crystal  case  functional  remark  Cu 2p3/2 core-level binding energy (CLBE, Fermi-level reference, aligned to one measured peak) [eV]  Cu 2p3/2 BE shift from the substrate signal [eV]
uncovered (111) face of copper  surface Cu atom (bonded to 9 Cu, and to Co of the adsorbate; level with the adsorbate-free surface's top heavy atom; one of 3 alike) beside the adsorbed product of the step Co(C5H5)(CO)* → Co(C5H5)* + CO* (earlier: CoCp(CO)2 dissociates at its bond to CO), coverage 1.14 per nm²  RPBE ΔSCF on r2SCAN+rVV10 geometries  its lab check passed, but had no case like this; may be in another magnetic state; the product may have lower forms  932.62  -0.19